Simulation summary

| Formula | Symmetry | Theory | Remark | Result |
|---|---|---|---|---|
| YScInN3 | #107 | PET-MAD-S 1.6 (machine-learned potential) | - | stiffness matrix element C44 121.6 GPa; Hill-averaged Poisson ratio 0.238; isotropic aggregate V_P 7.235 km s⁻¹; speed of sound (shear waves, polycrystal) 4.241 km s⁻¹; Debye temperature from elastic constants 595.9 K |
| In4Ga2As5Sb | #156 | PBE | doubtful | stiffness matrix element C44 23.74 GPa; Hill-averaged Poisson ratio 0.312; calculated Vickers hardness (empirical relation) 3.184 GPa |